DFT results

Task: estimate the r²SCAN result for V3ZnC2 (P63/mmc).
Answer: B_0 195 GPa

Q: What does r²SCAN give for Tm9Ca4O8H4F15 (P6_3mc)?
A: The B_0 is 126 GPa.

Q: What does r2SCAN+rVV10 give for ZnLi2Te2 (Fdd2)?
A: The B_0 is 30 GPa.

Q: What does r²SCAN give for VSiO4 (Cmcm)?
A: The B_0 is 123 GPa.

Q: What does r²SCAN give for Zn2Ag6Si (P-62m)?
A: The B_0 is 106 GPa.

Task: estimate the r²SCAN result for LuRbF4 (Cmcm).
Answer: B_0 37 GPa

Task: estimate the r2SCAN+rVV10 result for K2Cu3O2Cl (R-3m).
Answer: B_0 31 GPa

Q: What does r²SCAN give for CsSi8H (P2_1/m)?
A: The B_0 is 63 GPa.

Q: What does r2SCAN+rVV10 give for Cd4SiAs4 (I4_1/amd)?
A: The B_0 is 44 GPa.

Task: estimate the r2SCAN+U result for Cr3Lu9Sb4O28 (P2).
Answer: B_0 185 GPa

Task: estimate the r2SCAN+rVV10 result for Sn2Sb2Se5 (P-3m1).
Answer: B_0 40 GPa

Q: What does r2SCAN+rVV10 give for SnAl4Ba4Si3 (P-6m2)?
A: The B_0 is 51 GPa.

Q: What does r²SCAN give for W2MgO6 (P4_2/mnm)?
A: The B_0 is 209 GPa.

Q: What does PBEsol give for ordered Hf0.875Ti0.125O2 (F-43m)?
A: The B_0 is 234 GPa.

Task: estimate the r²SCAN result for BiNd2Li3Te2O12 (I4_1/acd).
Answer: B_0 123 GPa

Q: What does r2SCAN+U give for IrV(BO3)2 (R-3)?
A: The B_0 is 222 GPa.

Q: What does r²SCAN give for Al3LiSi6 (Pmma)?
A: The B_0 is 87 GPa.

Task: estimate the r²SCAN result for V5Ga2C3 (R-3m).
Answer: B_0 204 GPa

Q: What does r²SCAN give for SnO2 (Pbcn)?
A: The B_0 is 196 GPa.
Experimentally, SnO2 (rutile, P42/mnm) has a bulk modulus of 211.73 GPa (298 K, isothermal, Hill average from single-crystal constants, ultrasonic pulse).

Task: estimate the r²SCAN result for Re2W2C (P-3m1).
Answer: B_0 349 GPa

Task: estimate the r²SCAN result for Y3Gd4LaO8Te2F4 (P4mm).
Answer: B_0 102 GPa

Q: What does r2SCAN+rVV10 give for Rb2HfTe2F (P-3m1)?
A: The B_0 is 37 GPa.

Task: estimate the r2SCAN+rVV10 result for GaAgSi2P4 (Pc).
Answer: B_0 96 GPa

Task: estimate the r²SCAN result for Ta4Ir4Rb3CsO24 (P312).
Answer: B_0 53 GPa